Calculated properties

DFT (r2SCAN) predicts that La3Mg5 intermetallic [Im-3m] has a La 5d PDOS per atom integrated over occupied states of 2.9, a barycentre of the filled part of the La 5d band referenced to the Fermi energy of -1.19 eV, a La 4f PDOS per atom integrated over occupied states of 0.1 and a barycentre of the filled part of the La 4f band referenced to the Fermi energy of -0.68 eV.
DFT (r2SCAN) predicts that Ca2ZnP2 [P21/c] has a Zn 3d PDOS per atom integrated over occupied states of 10, a Zn 3d-band center vs. VBM (occupied states) of -7.21 eV, a P 3p PDOS per atom integrated over occupied states of 4.9 and a P 3p-band center vs. VBM (occupied states) of -1.99 eV.
DFT (r2SCAN) gives Ca2Ni3Zn intermetallic [P63/mmc] a Ni 3d PDOS per atom integrated over occupied states of 9.1, a barycentre of the filled part of the Ni 3d band referenced to the Fermi energy of -1.52 eV, a Zn 3d PDOS per atom integrated over occupied states of 10 and a barycentre of the filled part of the Zn 3d band referenced to the Fermi energy of -7.37 eV.
DFT (r2SCAN) predicts that BaCa4Zn5 intermetallic [P4/mmm] has a Ba 5p PDOS per atom integrated over occupied states of 6.0, a barycentre of the filled part of the Ba 5p band referenced to the Fermi energy of -14.02 eV, a Zn 3d PDOS per atom integrated over occupied states of 10 and a barycentre of the filled part of the Zn 3d band referenced to the Fermi energy of -7.17 eV.